Calculated properties

Within HSE06 on r2SCAN geometries, an In atom (bonded to 6 O; 3.93 Å from the defect) at interstitial H (charge +1; as a hydroxyl; nearest metals Ga at 2.5 Å, Ga at 2.6 Å, Ga at 2.6 Å, In at 2.8 Å and In at 2.9 Å) in non-crystalline In-Ga oxide of metal composition In:Ga = 2:1 (remark: such values missed their lab check, which had only other elements; a learned potential made the glass) is found to have a quadrupole coupling constant C_Q of ¹¹⁵In of -230 MHz. Within r2SCAN+rVV10, polar orthorhombic Hf0.5Zr0.5O2 (space group 29) with cation-site Ba at 3.12% and compensating O vacancies on 1.56% of the O sublattice (stress-free boundary conditions, one quasirandom Zr16Hf15BaO63 simulation cell, whole-cell polarization switching that swaps polar and spacer layers) (remark: not checked against measurements) is found to have a switching barrier Eb of 64.8 meV per formula unit, a total energy change on polarization reversal with the dopant configuration frozen of 27.7 meV per formula unit and a switched charge density along c divided by two (Ps) of 48.7 μC cm⁻². gaseous W(OH) (name: hydroxotungsten) was studied in ωB97X-D3(BJ) (remark: a ground state's spin is unsure), where its vibrational zero-point energy equals 0.325 eV. the reaction Al(Me-amd)Cl* → Al(Me-amd)* + Cl* on Al-terminated RuAl(100) (Me-amd: N,N'-dimethylacetamidinate) was studied in harmonic transition-state theory on rev-vdW-DF2 (remark: this method missed its lab check on barriers), where its lg(k_fwd/s⁻¹) at 200 °C equals 8.6, its lg(k_fwd/s⁻¹) at 300 °C equals 9.5, its lg(k_fwd/s⁻¹) at 400 °C equals 10.1 and its log10 of the reverse rate coefficient in s⁻¹ per surface site at 300 °C, for unit coverages of the reacting species equals 10.7. Within hybrid DFT (HSE06), interstitial As in zinc-blende GaSb (F-43m) (with the pure elements as reservoirs) (remark: an unsure finite-size correction; a lower state may be missing; not checked against measurements) is found to have a formation energy for EF in the middle of the band gap of 2.93 eV, a stable charge state q at midgap EF of 1 e, a defect formation energy ΔHD,q (q = +1, EF = EV) of 2.49 eV, a defect formation energy ΔHD,q (q = 0, EF = EV) of 3.01 eV and a defect formation energy ΔHD,q (q = -1, EF = EV) of 3.56 eV. Within r2SCAN+rVV10//rev-vdW-DF2, Ir(211) with adsorbed cyclo-CH2CH2CH2CH2CH2CH2 (remark: the same calculation in rev-vdW-DF2 missed its lab check) is found to have an adsorption energy (negative values indicate binding) of -1.05 eV and a formation energy relative to CH4(g) and H2(g) of 3.30 eV. An O atom (bonded to 1 In and 2 Zn; 3.42 Å from the defect) at an O vacancy (charge +2; the missing O was bonded to 2 In and 2 Zn; nearest metals Zn at 2.3 Å, In at 2.5 Å, Zn at 3.1 Å, Ga at 3.3 Å and In at 3.3 Å) in amorphous InGaZnO4 of low density (5.24 g/cm³) was studied in DFT (r2SCAN) (remark: not checked against measurements; a learned potential made the glass; without the cell's charged background, about 0.2 eV higher per unit of positive charge; with the core hole its sign may differ), where its initial-state ΔBE(O 1s) vs. the O mean in the defect-free film equals -0.49 eV and its change in the atom's initial-state O 1s binding energy on introducing the defect equals 0.25 eV. an isolated neutral Ga–Tl atom pair (lowest state found, referenced to the free atoms) was studied in scalar-relativistic r2SCAN (remark: not checked against measurements; lacks spin-orbit coupling, which matters here), where its interatomic potential energy U(r) at r = 1.1 Å equals 132.8 eV, its interatomic potential energy U(r) at r = 1.2 Å equals 83.73 eV, its interatomic potential energy U(r) at r = 1.3 Å equals 53.20 eV, its interatomic potential energy U(r) at r = 1.4 Å equals 33.92 eV, its interatomic potential energy U(r) at r = 1.5 Å equals 21.56 eV and its interatomic potential energy U(r) at r = 1.6 Å equals 13.55 eV. solid Ru(C5Me5)2 (molecular crystal, space group Cmce, 2 formula units per primitive cell, hypothetical packing copied from the Fe analogue) was studied in rev-vdW-DF2 (remark: this method missed its lab check on differences between like compounds; melting and decomposition are ignored; this method overstates metal-organics' vapor pressures, on average over tenfold; this functional's sublimation energies depend on the pseudopotentials), where its log10 vapour pressure (Pa) at 25 °C equals -2.3, its log10 vapour pressure (Pa) at 75 °C equals 0.3, its log10 vapour pressure (Pa) at 125 °C equals 2.3, its log10 vapour pressure (Pa) at 175 °C equals 3.8 and its sublimation temperature at 1 Torr vapor pressure equals 394 K. Within RPBE//r2SCAN+rVV10, the reaction GeH4(g) → GeH3* + H* (dissociative adsorption) at the two atoms of one dimer (bare Si and bare Si) on clean silicon (001) 2×1 surface with one tin atom just beneath the site (2.36 nm² supercell) (remark: r2SCAN+rVV10 missed its lab check on barriers) is found to have an activation barrier relative to the adsorbed state of 0.37 eV, a ΔE‡ measured from the infinitely separated reactants of 0.35 eV and a reverse barrier of 2.12 eV. Within RPBE, an isolated Mo adatom on Co(0001) with 25% Al in the top layer (remark: the program warned about an electronic state; the added element's arrangement is assumed) is found to have a minimum adatom–Co distance at the TS of the lowest-barrier hop of 2.09 angstrom, an adatom height at the transition state of the easiest hop, relative to the clean surface's outermost atom of 1.41 angstrom, a Bader charge at the saddle point for the most favorable hop of -0.10 e and an adatom spin moment magnitude (Hirshfeld) at the lowest-barrier hopping saddle point of 0.19 μB. a 6-atom Ti cluster on the bare ZrN(100) surface (without surface reaction) was studied in DFT-PBEsol (remark: the same calculation in r2SCAN+rVV10 missed its lab check; the program warned about an electronic state; its magnetic state differs between methods), where its energy of the heaped or upright form less the flat-lying form equals 0.69 eV. the gas-phase transition state leading from PtCl2(CO) and CH3CH2I to the oxidative-addition product Pt(C2H5)Cl2I(CO) (S = 0 pathway) was studied in ωB97X-D3(BJ), where its magnitude of ν_imag equals 271 cm⁻¹, its additional inter-reactant C–I bond distance equals 4.46 angstrom, its bond order (Mayer) of the additional C···I bonding interaction between the reactants equals 0.14 and its Hirshfeld charge of the first reactant fragment equals -0.20 e. the gas-phase dissociative electron attachment e⁻ + CuCl(CNMe) → Cu(CNMe) + Cl⁻ (CNMe: methyl isocyanide) was studied in ωB97M-V//ωB97X-D3(BJ) (remark: not checked against measurements), where its thermodynamic threshold energy at 0 K equals 1.68 eV. A C atom (bonded to 3 H and C; C-C 1.53 Å; one of 2 alike) of gaseous N,N'-diisopropylacetamidine (HiPr-amd) (isolated molecule) was studied in PBEsol ΔSCF on r2SCAN+rVV10 geometries, where its carbon 1s ionisation energy referred to the vacuum level and calibrated against one measured line equals 290.12 eV and its EB(C 1s) − EB(C 1s of C bonded to 4 H in gas-phase CH4) equals -0.72 eV. A Ga atom (bonded to 4 O; 3.94 Å from the defect) at interstitial H (charge -1; as a hydroxyl; nearest metals Ga at 2.5 Å, Ga at 2.5 Å, Zn at 2.6 Å, Zn at 2.7 Å and Ga at 3.1 Å) in non-crystalline Ga-Zn oxide of metal composition Ga:Zn = 2:1 was studied in DFT (r2SCAN) (remark: not checked against measurements; a learned potential made the glass; metals trap two of the electrons, and in HSE06 such forms are almost never as stable as charge +1; includes a lasting rearrangement of the glass; without the cell's charged background, about 0.2 eV higher per unit of positive charge; with the core hole its sign may differ), where its initial-state ΔBE(Ga 1s) vs. the Ga mean in the defect-free film equals -0.24 eV and its change in the atom's initial-state Ga 1s binding energy on introducing the defect equals -0.09 eV. the aqueous cleavage of the Ge-O bond of GeH2(SiH3)-OH (a cluster model of SiGe) by HCl (3 further explicit waters, etchant at 1 mol/L, its parts already together, associative path) was studied in ωB97M-V/SMD//B3LYP-D4 (remark: this method missed its lab check; the change with temperature is unreliable), where its maximum Gibbs energy rise from the reactants or any minimum to a later transition state at 80 °C equals 33.1 kJ mol⁻¹ and its common logarithm of the transition-state theory (TST) rate per bond per second with 1 molar pre-associated etchant at 80 °C equals 8.0. Within HSE06 + transition-state theory with r2SCAN prefactors, missing oxygen atom in amorphous In-Zn oxide with an In-to-Zn atomic ratio of 1:2 (156-atom supercell, sample 5) (remark: a learned potential made the glass; not checked against measurements; the highest saddle's energy is only estimated) is found to have an Ea(D) of the defect (q = +2, 100–400 °C) of 1.03 eV and a log10 D0 (cm²/s), q = +2, 100–400 °C of -1.6. a free-standing (110) film of 8 cation layers cut from cubic (Fm-3m) HfO2 (with 2 H2O taken up on each face per 36 Å² cell) was studied in one-shot HSE06 on r2SCAN+rVV10 orbitals and geometries (remark: not checked against measurements; the film left that phase as it relaxed, and what it became depends on the search), where its surface excess energy per unit area relative to the parent crystal and gaseous H2O at 0 K, averaged over both sides equals -0.421 J m⁻² and its energy above the monoclinic bulk (space group P21/c), with H2O referenced to the free molecule at 0 K equals 120.2 meV per cation. A surface Si atom (bonded to F and 3 N; 1.5 Å below the surface's top heavy atom; one of 4 alike) of amorphous Si3N4 with 4.3 F and 4.3 NH per nm² was studied in r2SCAN ΔSCF on r2SCAN+rVV10 geometries (remark: its lab check passed, but had no case like this; one small patch, and a learned potential made the glass; the surface is metastable, as it has a lower form), where its silicon 2p3/2 ionisation energy referred to the vacuum level and calibrated against one measured line equals 107.99 eV, its Si 2p3/2 binding energy shift relative to the substrate peak equals 0.98 eV, its initial-state contribution to the Si 2p3/2 core-level shift relative to the substrate peak equals 0.61 eV and its screening component of the substrate-referenced silicon 2p3/2 binding-energy shift equals 0.37 eV. the aqueous equilibrium [Zn(H2O)6]²⁺ + C2H4O7P2⁴⁻ ⇌ [Zn(C2H4O7P2)(H2O)3]²⁻ + 3 H2O (ligand, in any protonation state: 1-hydroxyethane-1,1-diphosphonate) was studied in LC-ωPBE-D3(BJ)/SMD//B3LYP-D4 with no outer waters (remark: the same calculation in ωB97M-V/SMD missed its lab check; the method's mean absolute error on like measurements is 8.8 log units), where its log10 of the association constant at 25 °C equals 30.2. a ligand-exchange intermediate for Ti(CH3)Cl3(g) + AlH3(g) → TiHCl3(g) + AlH2(CH3)(g) (S = 0, new bonds formed and old bonds not yet broken) was studied in ωB97X-D3(BJ), where its separation of the aluminum and carbon atoms between which the reaction forms a bond equals 2.14 angstrom and its Mayer bond order (MBO) of the Al–C bond created during the reaction equals 0.50. Within ωB97X-D3(BJ), the gas-phase protolysis IrCp(CO)2 + HCOOH → Ir(HCOO)(CO)2 + CpH is found to have an activation entropy ΔS‡ at 298 K and 1 bar for the singlet pathway from isolated reactants of -173.7 J/(mol K) and a change in zero-point energy on going from the free reactants to the singlet transition state of -11.5 kJ mol⁻¹. Within unimolecular rate theory on CCSD(T)//PBE0-D3(BJ), gaseous WOCl2 (10 Pa in a N2 background of 100 Pa) (remark: the same calculation in ωB97M-V missed its lab check on main-group rates; a ground state's spin is unsure) is found to have a common logarithm of the upper bound to the total one-step unimolecular thermal decomposition rate in s⁻¹ at 100 °C of -47.3, a common logarithm of the upper bound to the total one-step unimolecular thermal decomposition rate in s⁻¹ at 200 °C of -34.6, a common logarithm of the upper bound to the total one-step unimolecular thermal decomposition rate in s⁻¹ at 300 °C of -26.4 and a common logarithm of the upper bound to the total one-step unimolecular thermal decomposition rate in s⁻¹ at 400 °C of -20.7.